Calculated properties

- Rb2K3TcO6 (#12): r²SCAN average volume per atom 17 A^3/atom
- TlCrBr2F (P4/mmm): HSE06 theoretical minimum direct band gap 2.71 eV
- VAlGe (Fdd2): r²SCAN electric field gradient Vzz at V -1.50 ×10²¹ V/m², electric field gradient asymmetry η at the vanadium nucleus 0.27, abs(CQ) for V 1.88 MHz, highest V NQR frequency 0.401 MHz, electric field gradient Vzz at Al -2.27 ×10²¹ V/m², electric field gradient asymmetry η at the aluminum nucleus 0.14
- RbCeZnSe3 (#63): r2SCAN+rVV10 μ_0M_s 0.065 T
- AgAsTeO6 (P-31c): r²SCAN rate of change of the band gap with pressure -63.6 meV/GPa, theoretical hydrostatic deformation potential of the gap (dE_g/dlnV) 4.44 eV, theoretical rate of change of the minimum vertical gap with the natural logarithm of volume 4.44 eV, bulk modulus (K) 69.8 GPa
- Sc6Pt2S (#14): r²SCAN magnetic moment per atom 0.1 Bohr magnetons per atom
- monoclinic Cu2O(SeO3): r²SCAN me* 5.10 m_0
- CoTi3V2(PO4)6 (#1): r2SCAN+U shifted to the HSE06 gap principal refractive index at 589 nm (35° from a) 1.39, principal refractive index at 589 nm (55° from a) 1.91, principal refractive index at 589 nm (axis inclined 59° to c) 1.91
- Sr7Sn3N2 (#65): r²SCAN position of the reflectivity dip 700 nm, reflectance R(λ_dip) 35 %
- Rh8AuB5 (C2/m): r²SCAN E_f -0.3 eV atom⁻¹
- ordered Rb0.25Na0.75O2 (#139): HSE06 theoretical minimum direct band gap 1.20 eV
- CsRb2UCl6 (#14): r2SCAN+U shifted to the HSE06 gap principal refractive index at 589 nm (axis inclined 22° to c) 1.65, refractive index nb at 589 nm 1.66, principal refractive index at 589 nm (11° from a) 1.66
- C24H28N4O4 (P-1): r2SCAN+rVV10 electron density-of-states effective mass 13 m_0, conduction band effective density of states Nc at 300 K 1.2e+21 cm^-3, energy separation to the next conduction band 0.14 eV, hole effective mass mh* 15 m_0, hole DOS effective mass 9.4 m_0, Nv at 300 K 7.2e+20 cm^-3
- CaCu8P4 (I4/m): r²SCAN (remark: elastically unstable) elastic constant C11 120 GPa, elastic constant C12 119 GPa, elastic constant C13 61.7 GPa, elastic constant C33 159 GPa, elastic constant C44 31.8 GPa, elastic constant C66 9.5 GPa
- Ag2AuSn2 (P-1): r²SCAN shortest Ag–Sn bond length 2.85 angstrom, shortest Au–Sn bond length 2.85 angstrom
- La2PtP2 (P63/mmc): r²SCAN E_f -1.7 eV atom⁻¹
- C12H9N3O2S (#2): r2SCAN+rVV10 electron density-of-states effective mass 7.3 m_0, conduction band effective density of states Nc at 300 K 5e+20 cm^-3, energy separation to the next conduction band 0.44 eV, hole effective mass mh* 3.0 m_0, hole DOS effective mass 3.4 m_0, Nv at 300 K 1.6e+20 cm^-3
- BaAu2Bi2 (#11): r2SCAN+rVV10 per-atom electron population of the occupied Bi(6p) states 3.8, EF-referenced center of mass of the occupied Bi 6p partial DOS -3.03 eV
- EuCuAs (#194): r²SCAN 400–700 nm absorption cross section per volume of a sphere in water in the small-particle limit 11 μm²/μm³, 700–1350 nm absorption cross section per volume of a sphere in water in the small-particle limit 3.4 μm²/μm³
- Ca2IrGa12 (#123): r²SCAN mean atoms-in-molecules (AIM) charge on Ca 1.38 e, mean atoms-in-molecules (AIM) charge on Ir -1.42 e, mean atoms-in-molecules (AIM) charge on Ga -0.11 e
- Cs2NaInH6 (#225): r²SCAN B/G ratio 1.38, longitudinal wave speed cL 3.43 km s⁻¹, transverse sound velocity 2.08 km s⁻¹, average sound velocity 2.30 km s⁻¹, Debye temperature (ΘD) 265 K, minimum lattice contribution to the thermal conductivity 0.63 W/m·K
- Mg(HF)2(AsF6)2 (#2): r2SCAN+rVV10 shifted to the HSE06 gap direct optical absorption onset E_onset at 1 μm⁻¹ 8.12 eV, theoretical optical absorption onset relative to Eg 0.16 eV, direct optical absorption onset E_onset at 10 μm⁻¹ 8.76 eV, direct absorption coefficient at 589 nm 0.00 per μm, ideal solar cell efficiency for a 0.5 μm thick absorber with direct absorption only 0.0 %
- RbHClF (Ima2): r2SCAN + spin-orbit coupling valence-band spin splitting 0.00 meV, spin-orbit-induced spin splitting in the conduction band 0.00 meV
- CaPdBi2 (#129): r2SCAN+rVV10 mean atoms-in-molecules (AIM) charge on Ca 1.38 e, mean atoms-in-molecules (AIM) charge on Pd -0.68 e, mean atoms-in-molecules (AIM) charge on Bi -0.35 e
- KCr5O8 (#12): r2SCAN+U energy above the hull (EAH) 20 meV/atom, mass density 4.58 g cm⁻³
- RhIr2O6 (P321), 193Ir Mössbauer spectrum: r²SCAN average Mössbauer isomer shift (IS) referenced to iridium metal -0.98 mm/s
- Er4Ni2InGe4 (#12): r²SCAN elastic constant C46 6.2 GPa
- Y2Co2Ag (#65): r²SCAN magnetic moment per atom 0.0 Bohr magnetons per atom
- SrAg2SiF8 (#10): r²SCAN elastic constant C44 9.7 GPa, elastic constant C55 10.7 GPa, elastic constant C66 14.0 GPa, elastic constant C15 -7.8 GPa, elastic constant C25 -2.3 GPa, elastic constant C35 -12.1 GPa
- C26H39Cl2DyN2O4 (#5): r2SCAN+rVV10 electric field gradient Vzz at N 4.78 ×10²¹ V/m², electric field gradient asymmetry η at the nitrogen nucleus 0.89, abs(CQ) for N 2.36 MHz, highest N NQR frequency 2.30 MHz, electric field gradient Vzz at Cl 1.90 ×10²¹ V/m², electric field gradient asymmetry η at the chlorine nucleus 0.14
- Cu2NiSi (#119): r²SCAN color coordinate L* 76, color coordinate a* 3, color parameter b* -2, CIELAB chroma C* 3
- BaNiAs2 (#63): r²SCAN intensity reflection coefficient at 450 nm 38 %, intensity reflection coefficient at 550 nm 42 %, intensity reflection coefficient at 633 nm 48 %, intensity reflection coefficient at 650 nm 49 %